Simulation summary

We ran PBEsol on Ga7As4Sb3 [R3m] (at p = 4 GPa) (remark: without LO-TO splitting) and found that its maximum zone-center phonon frequency (no LO-TO splitting) is 272 cm^-1.
When InGaAsP [P-4m2] (uniaxial [001] strain of +1.5%, laterally clamped) is calculated with PET-OMat-S (machine-learned potential), the lowest q = 0 optical phonon frequency ν_opt (minus sign if imaginary) is 51.73 cm^-1.
We ran HSE06 on Ti6PdPt [Pm-3] (under biaxial strain of +0.75% in the (110) plane) and found that its lowest q = 0 optical phonon frequency ν_opt (minus sign if imaginary) is 124.5 cm^-1.
We ran MS1 on WNi3 [Pm-3n] and found that its density of states within about 0.2 eV of the Fermi energy is 0.271 states/eV per atom.
When ZrWIr6 [P4/mmm] (constrained to the TaWIr6 lattice) is calculated with r2SCAN, the e-ph resistivity at 300 K (I ∥ ab) is 8.254 μΩ cm, the phonon-limited electrical resistivity ρ_c at 300 K is 8.162 μΩ cm, the λ is 0.229 and the 300 K electron mean free path is 19.07 nm.
We ran vdW-DF3-opt2 on LaIBr2 [Cmc21] and found that its electron band mass is 1.50 m_e.
We ran HSE06 on Ra2Be4AsP3 [Amm2] and found that its mean separation ⟨d⟩ between arsenic and its 4 closest neighbors is 2.337 Å.
We ran r2SCAN on Ba4BiAsO8 [Cmmm] (+0.75% uniaxial strain along [100]) and found that its lowest q = 0 optical phonon frequency ν_opt (minus sign if imaginary) is 17.04 cm^-1.